amorphous Ga-Zn-O with Ga:Zn = 1:2, O atom (bonded to 4 Zn at 1.96 to 2.06 Å), pristine, quenched model 3 by r²SCAN with semicore states (remark: such values missed their lab check; a learned potential made the glass) => ¹⁷O quadrupolar coupling constant C_Q 2.89 MHz
the reaction Si2H6* → SiH3SiH2* + H* on Si-terminated CoSi2(111) precovered with 9.9 Cl per nm², 1.12 nm² cell by rev-vdW-DF2 (remark: the layer has a lower arrangement that the search missed; the surface itself rearranges; the layer rearranges into a higher form than its reference, and a lower one may exist; may include a further rebuilding of the surface; a lower path may have been missed) => d(Si–H) at the transition state for the bond being cleaved 2.05 Å, ν‡ (magnitude of the imaginary frequency, fixed slab) 1045 cm-1, net Bader charge of the adsorbate at the transition state -0.16 e, ZPE correction to Ea,fwd -0.05 eV
one Ne atom on free-standing graphene with a four-atom hole (one C and its three neighbours) by r²SCAN+rVV10 => vibrational zero-point correction to the saddle-point energy for permeation, measured from the free gas 0.050 eV
fluorine-on-oxygen substitutional defect in InGaZnO4 (amorphous, 3 K/ps cooling), O site, originally CN = 3 with r(O–Ga) = 1.89, 1.89, 1.92 Å by HSE06 (relaxed in HSE06) (remark: a learned potential made the glass; not checked against measurements; one site in one model; includes a lasting rearrangement of the glass) => Fermi level, counted upwards from the conduction band minimum, at which the ion takes two electrons and parts into a neutral O vacancy and a distant ion (charge +1) 0.92 eV
w-AlN, scandium at the aluminum position complexed with the nitrogen self-interstitial, charge +2, spin 1/2, about Cs symmetry, nucleus: Al with 4 N at 1.86 to 1.92 Å, 3.37 Å from the atom with the most spin, mean of 2 alike by DFT-HSE06 (remark: the isotropic part lacks core polarization) => smallest-magnitude principal value of the ²⁷Al hyperfine tensor 1.86 MHz, ²⁷Al principal hyperfine constant Aii (middle in magnitude) 1.99 MHz, ²⁷Al principal hyperfine constant Aii (largest in magnitude) 3.05 MHz
reaction Ir(MeCp)(chd)* → Ir(MeCp)* + chd* on Ir(211) precovered with 7.7 O per nm², 1.82 nm² cell, chd: 1,3-cyclohexadiene by optB88-vdW//rev-vdW-DF2 (remark: the same calculation in rev-vdW-DF2 missed its lab check on clean surfaces' barriers; the barrier may be far too high, as the path may not begin at the reactant's lowest pose; DFT didn't follow the whole path; it binds differently on the clean surface; the clean surface's value is doubtful) => transition-state energy relative to that on the clean surface, both referenced to the gas phase 2.54 eV
zinc-blende GaAs (F-43m), Se on As's site next to a vacancy of As, net spin 0 μB at charge +2 and 1 μB at charge +1 by DFT-r2SCAN (remark: one charge is never the lowest (negative U); the pair isn't bound at some charges; the carrier changes its orbital on the way; one vibration describes it poorly; such barriers missed their lab check, and real ones can be far lower) => Marcus activation energy for electron capture by the defect in charge state +2 0.01 eV, height of the crossing point above the initial-state minimum in the configuration coordinate diagram, hole capture at q = +1 0.04 eV, nonradiative hole capture barrier in the Marcus approximation, charge state +1 before capture 0.02 eV
the gas-phase ligand exchange VOCl3 + SiH2Cl2 → VH(O)Cl2 + SiHCl3 by CCSD(T)//ωB97X-D3(BJ) (remark: not checked against measurements; its basis overbinds saddles with such heavy atoms, so the barrier is probably too low) => ΔH‡ (298 K, singlet path, vs. separated reactants) 97.1 kJ/mol
m-ZrO2, nitrogen interstitial defect, total spin moment of 0 μB in the -1 charge state and 1 μB in the -2 charge state by DFT-r2SCAN (remark: a lower electronic state was found; one charge is never the lowest (negative U); one vibration describes it poorly; from an extrapolated curve; such values missed their lab check) => Huang–Rhys factor in charge state -2, starting from the geometry of charge state -1 76
ScF3(100) surface at its five-coordinated site, ligand transfer F* + HCOOH → HCOO* + HF, which hands HCOO to a top Sc atom (originally bonded to 5 F), periodic surface cell, 1.62 nm² in area by ωB97M-V//r²SCAN+rVV10 (remark: not checked against measurements; the product has a lower form) => ΔE (separated reactants → separated products) -0.12 eV, desorption energy (E_des) of the gas-phase product 1.36 eV
a shorted capacitor of tetragonal (P4mm) PbZr0.5Ti0.5O3 (001) between Pd(001) electrodes, 16 cation planes thick, ending in (Zr,Ti)O2 below and PbO above, ordered alloy, fcc Pd strained to fit the film, single domain, polarized toward the top interface, planes counted from the interface that the polarization points away from by r²SCAN+rVV10 (remark: not checked against measurements) => cation–anion polar displacement along the film normal in cation plane 13 0.37 Å, cation–anion polar displacement along the film normal in cation plane 14 0.50 Å, cation–anion polar displacement along the film normal in cation plane 15 0.37 Å, cation–anion polar displacement along the film normal in cation plane 16 0.56 Å
monoclinic Ga2O3, indium at the gallium position complexed with the gallium self-interstitial, charge +3, on the Ga site with 4 O at 1.84 to 1.87 Å and the Ga site with 6 O at 1.94 to 2.07 Å, atom: O with 3 Ga at 1.90 to 2.06 Å and 1 In at 2.22 Å, 2.2 Å from the defect by DFT-r2SCAN => ground-state partial charge on oxygen from Bader analysis -1.29 e, change in O Bader charge relative to the perfect crystal 0.02 e
α-quartz SiO2(10-10) with 7.6 vicinal silanols per nm², etch step (*O)SiF3 + HF(g) → *OH + SiF4(g) (HF breaking the last Si-O back bond; once the site has reacted with 2 HF), 1.31 nm² cell by r²SCAN+rVV10 (remark: not checked against measurements) => binding energy of the reactant to the surface (negative if bound) -0.67 eV, ΔE_rxn with reactants and products at infinite separation -0.22 eV, relative energy of the adsorbed product state (separated reactants = 0) -0.57 eV, desorption energy of the gas-phase product 0.35 eV
adsorbed H2 on bare Pd(111), non-dissociative adsorption, θ = 0.95 nm⁻² by rev-vdW-DF2 (remark: the same calculation in r2SCAN+rVV10 missed its lab check; at best metastable, as a reacted form is lower in r2SCAN+rVV10) => ΔE_ads (negative means binding) -0.25 eV
interstitial O near the interface of monoclinic HfO2(001) on amorphous SiO2, 0.3 Å into the monoclinic HfO2 from interface 2, bonded to 2 Si at charge +2, bonded to 2 Si at charge -2 by DFT-HSE06 (remark: one site in one model; the defect moves or rebonds away from this site; this method missed its lab check) => Fermi contact coupling of 17O at the atom carrying the most spin, charge state -1 -45.9 MHz
fluorinated rutile GeO2(110), with 5.6 terminal F and 5.6 bridging F per nm², recoil ejection of F from the surface, T = 0 K, cell area A = 1.07 nm², E_recoil = 5.418 eV, outward and ⊥ surface, outermost F bound to 1 surface Ge, single trajectory by r²SCAN molecular dynamics => maximum attractive force on the departing F atom 4.20 eV/Å, height gained by the fluorine atom at the force maximum 0.44 Å, outgoing angle θ_out measured from the normal as the F gets clear of the surface 0 deg, parallel kinetic energy E∥ of F on clearing the surface 0.00 eV, total kinetic energy of the slab atoms at the moment the F comes clear 0.11 eV, maximum atomic displacement in the slab as the F atom clears the surface 0.19 Å
GeSe2 (amorphous), one NH3 molecule by r²SCAN on r²SCAN+rVV10 geometries (remark: not checked against measurements; a learned potential made the glass; in some cells counted from a lower form of the glass) => incorporation energy at the lowest-energy site (relative to the isolated gas species, negative if bound, median of 5 supercells) -0.45 eV
amorphous oxide with a metal composition of In:Ga:Zn = 10:1:1, In atom (neighbours O at 2.03, 2.07, 2.10 and 2.15 Å; nearest metal In at 3.21 Å; 2.39 Å from the defect) at an O vacancy holding one H (charge 0; as H on metal; the missing O was bonded to 2 In and 1 Ga; nearest metals In at 2.1 Å, Ga at 2.2 Å, In at 2.4 Å, Zn at 3.8 Å and In at 3.9 Å) by LAK on r²SCAN geometries (remark: a learned potential made the glass; it may ionize in a larger cell; this form is never the stable one in HSE06) => s-orbital spin population in the atom's PAW sphere 0.005 electrons, np↑ − np↓ within the atomic PAW sphere 0.007 electrons, d contribution to the atomic spin moment inside the PAW sphere 0.006 electrons
alpha-Al2O3 (R-3c), C on O's site next to C on O's site, charge 0, spin 1, about C1 symmetry, nucleus: Al with 5 O at 1.86 to 2.02 Å and 1 C at 2.05 Å, 2.95 Å from the atom with the most spin by DFT-HSE06 => ²⁷Al nuclear quadrupole coupling constant (NQCC) -5.04 MHz, electric field gradient asymmetry parameter 0.72, Voronoi spin population of the atom 0.080 electrons, s-orbital spin population in the atom's PAW sphere 0.021 electrons, Np↑ − Np↓ in the atom's PAW sphere 0.028 electrons, integrated d spin density inside the atomic PAW sphere 0.012 electrons
bare ruthenium (0001) substrate, band of the symmetric C-H stretch of CH3 bonded to Si (one mode per cell) at the reacting site after the step SiHMe3 → SiMe3* + H*, computational cell 1.0 nm² in area by rev-vdW-DF2 (remark: such values missed their lab check in r2SCAN+rVV10; the product may have lower forms) => harmonic vibrational wavenumber ν̃ 2916 cm-1
homogeneous gas reaction in which Mo(CH3)2F4 and Al(CH3)3 swap ligands to yield Mo(CH3)3F3 and Al(CH3)2F by ωB97M-V//ωB97X-D3(BJ) (remark: not checked against measurements) => enthalpy change of the reaction at 298 K -72.4 kJ/mol, Gibbs free energy of reaction at 100 °C and 1 bar -73.8 kJ/mol, Gibbs free energy of reaction at 200 °C and 1 bar -74.6 kJ/mol, Gibbs free energy of reaction at 300 °C and 1 bar -75.4 kJ/mol, Gibbs free energy of reaction at 400 °C and 1 bar -76.2 kJ/mol
adsorbate-free hexagonal-phase La2O3(0001), ordered monolayer of the sulfonic acid C8H18O3S (R-SO3H → RSO3* + H*, R = octyl, H* on a surface anion), coverage 4.99 molecules nm⁻², 2 per surface cell by rev-vdW-DF2 (remark: includes a rearrangement of the surface) => number of tail bonds in the gauche conformation 0 per cell, mean molecule–substrate bond count 4.5 per molecule, average O(molecule)–La(surface) bond distance 2.81 Å
amorphous Ga-Zn-O with Ga:Zn = 1:1, O atom (bonded to 3 Ga and 1 Zn; to 2 Ga and 1 Zn without the defect; 3.58 Å from the defect) at an O vacancy (charge +2; the missing O was bonded to 2 Ga and 2 Zn; nearest metals Ga at 1.9 Å, Zn at 2.2 Å, Zn at 2.3 Å, Ga at 3.3 Å and Zn at 3.6 Å) by DFT-r2SCAN (remark: not checked against measurements; a learned potential made the glass; includes a lasting rearrangement of the glass; without the cell's charged background, about 0.2 eV higher per unit of positive charge; with the core hole its sign may differ) => initial-state oxygen 1s core-electron binding energy minus its mean value in the film without defects 0.53 eV, initial-state O 1s core-level binding energy shift relative to the same atom in the defect-free structure 0.38 eV
reaction TiBr4* → TiBr3* + Br* on Al-terminated γ-TiAl(110) precovered with 6.6 C2H5 per nm², slab area 1.37 × 10⁻¹⁴ cm² per cell by rev-vdW-DF2 (remark: this method missed its lab check on clean surfaces' barriers; the barrier may be too high, as the path starts above the reactants' lowest state; the surface itself rearranges; the layer rearranges into a higher form than its reference, and a lower one may exist; may include a further rebuilding of the surface; it binds differently on the clean surface) => transition-state energy relative to that on the clean surface, both referenced to the gas phase 3.49 eV